Simulation summary

Compound	Space group	Case	Functional	Electron affinity [eV]
(110)-oriented Ba2Nb2O7 surface	C2/m	film 18.6 angstroms in thickness	DFT (r2SCAN)	1.73